DFT results

At the ωB97M-V/SMD//B3LYP-D4 level, the wet chemical oxidation of the Si-Ge bond in SiGe (cluster model SiH2(OH)-GeH3) by aqueous H2SO5 (stepwise oxidation by 1 molar preassociated etchant with 3 added explicit waters) (remark: this method missed its lab check) shows a reactant-complex free energy at 25 °C, referenced to the free reactants of 18.2 kJ mol⁻¹, a ΔG of the adduct intermediate with respect to the separate reactants at 25 °C of 39.9 kJ mol⁻¹, a Gibbs energy of the second transition state relative to the separated reactants (Si-O forms, Ge-O forms, Si-Ge breaks, O-O breaks and H transfer, 25 °C) of 91.2 kJ/mol and a relative free energy of the product complex (PC) at 25 °C, with the sum of the isolated reactants set to zero of -456.3 kJ mol⁻¹. According to ωB97M-V/SMD//B3LYP-D4, aqueous H2O2/HCl oxidation of the Si-H bond, with Si(SiH3)(OH)2-H as a cluster model of silicon (stepwise oxidation by 1 molar preassociated etchant with 3 added explicit waters) (remark: this method missed its lab check) has a reactant-complex free energy at 25 °C, referenced to the free reactants of 12.1 kJ mol⁻¹, a ΔG(separated reactants → TS1) for Si-O formation with 2 H transfers at 25 °C of 60.4 kJ mol⁻¹, a ΔG of the adduct intermediate with respect to the separate reactants at 25 °C of 42.8 kJ mol⁻¹, a Gibbs energy of the second transition state relative to the separated reactants, H–O forms, Si–H breaks, O–O breaks and 2 H transfers, 25 °C of 107.6 kJ mol⁻¹ and a relative free energy of the product complex (PC) at 25 °C, with the sum of the isolated reactants set to zero of -447.7 kJ mol⁻¹.